DFT results

Compound & Case & Functional & Remark & Si 2p binding energy shift with respect to the average in the interior of defect-free 4H-SiC [eV] \\
\hline
4H-SiC/SiO$_{2}$ heterostructure formed on the polar faces & Si atom (bonded to 4 C at 1.79 to 1.90 Å; bonded to the added C; 5.8 Å into the 4H-SiC from the interface at the Si face (0001) of 4H-SiC) at interstitial C (charge 0; spin moment 2 μB; 6.8 Å into the 4H-SiC from the interface at the Si face (0001) of 4H-SiC) in a stack & PBEsol ΔSCF on HSE06 geometries & atoms' shifts narrowly missed their lab check; one small model of the interface; the mean of any spin-split line; the frozen core made Si's shifts 12% too large in test molecules & -0.25 \\